First-principles data

Task: estimate the LAK result for NbV3O10 in No. 6.
Answer: calculated widest band gap in the vicinity of the Fermi level 2.285 eV and calculated electronic gap between occupied and empty levels 2.285 eV

Q: What does WC give for Mo_Ti in rhombohedral BaTiO3 (1 in every 7 substituted)?
A: The calculated widest band gap in the vicinity of the Fermi level is 1.684 eV and the calculated electronic gap between occupied and empty levels is 0.000 eV.
As measured, undoped BaTiO3 (tetragonal, P4mm) has a band gap of 3.2 eV.

Task: estimate the hybrid DFT (HSE06) result for a vanadium atom occupying a Si lattice site in cubic CaSiO3 perovskite in No. 221 (1 in every 8 substituted) (remark: doubtful).
Answer: calculated widest band gap in the vicinity of the Fermi level 2.822 eV

Q: What does B3PW91 give for Mn_At^{×} in MnAt2 in No. 12 (36-atom supercell) (remark: doubtful)?
A: The calculated widest band gap in the vicinity of the Fermi level is 1.353 eV and the calculated electronic gap between occupied and empty levels is 1.353 eV.

Task: estimate the hybrid DFT (HSE06) result for H substituting for O in MgLa2GeO6 in R-3 (1 in 18).
Answer: calculated widest band gap in the vicinity of the Fermi level 4.205 eV and calculated electronic gap between occupied and empty levels 0.000 eV

Q: What does r2SCAN+D3(BJ) give for LaTaN2O in P21/m?
A: The calculated widest band gap in the vicinity of the Fermi level is 2.731 eV and the calculated electronic gap between occupied and empty levels is 2.731 eV.
Measurements on LaTaN2O (phase not stated) find an optical gap of 2.0 eV (powder, diffuse reflectance onset).

Task: estimate the DSH result for K_Sr in SrSc2O4 in No. 63 (1 in every 6 substituted).
Answer: calculated widest band gap in the vicinity of the Fermi level 3.071 eV, calculated electronic gap between occupied and empty levels 1.619 eV, total magnetization of the cell 1 μ_B and max. atomic spin moment ms 0.518 μ_B

Task: estimate the HSE03 result for Ir_Co in Ca3ScCoO6 in No. 167 (1 in every 4 substituted).
Answer: calculated widest band gap in the vicinity of the Fermi level 3.289 eV and calculated electronic gap between occupied and empty levels 3.289 eV

Task: estimate the M05 result for CaMgVO4F in No. 15.
Answer: calculated widest band gap in the vicinity of the Fermi level 6.480 eV and calculated electronic gap between occupied and empty levels 6.480 eV

Task: estimate the DFT-PBEsol result for LaYAl2O6 in Imm2.
Answer: calculated widest band gap in the vicinity of the Fermi level 4.103 eV and calculated electronic gap between occupied and empty levels 4.103 eV

Q: What does rev-vdW-DF2 give for Lu_Sc in RbKSc2S4 in No. 187 (1 in every 8 substituted)?
A: The calculated widest band gap in the vicinity of the Fermi level is 1.753 eV and the calculated electronic gap between occupied and empty levels is 1.753 eV.

Q: What does rev-vdW-DF2 give for stannite Cu2CdSnSe4 in No. 121?
A: The calculated widest band gap in the vicinity of the Fermi level is 0.423 eV and the calculated electronic gap between occupied and empty levels is 0.000 eV.
Measurements on it find a band gap of 0.94 eV (stannite, direct).